In6As5P [No. 157]; r2SCAN+D3(BJ) (remark: doubtful: it includes the strain energy of another functional's geometry); energy relative to the composition-weighted average of InP and InAs in their P63mc forms: 1.518 meV/atom